Simulation summary

r²SCAN ΔSCF run on monoclinic HfO₂, yttrium-on-hafnium substitution complexed with a copper interstitial defect, charge -2, atom: Cu with 4 O at 1.94 to 2.47 Å and 5 Hf at 2.55 to 2.82 Å, part of the defect (remark: such values missed their lab check, which had only other elements) finished: ΔEB(Cu 2p) relative to Cu_Hf (q = -3) = 2.27 eV, Cu 2p BE shift due to initial-state effects, relative to the Cu-on-Hf defect at q = -3 = 2.98 eV, final-state component of the Cu 2p CLS (vs. Cu_Hf with q = -3) = -0.71 eV
r²SCAN ΔSCF run on zinc-blende GaAs in #216, boron-on-gallium substitution complexed with a copper-on-gallium substitution, charge -2, atom: Cu with 4 As at 2.36 to 2.38 Å, part of the defect (remark: such values missed their lab check, which had only other elements; one k-point can split like atoms by about 0.3 eV) finished: ΔEB(Cu 2p) relative to Cu_Ga (q = -2) = -0.01 eV, Cu 2p BE shift due to initial-state effects, relative to the Cu-on-Ga defect at q = -2 = -0.03 eV, final-state component of the Cu 2p CLS (vs. Cu_Ga with q = -2) = 0.02 eV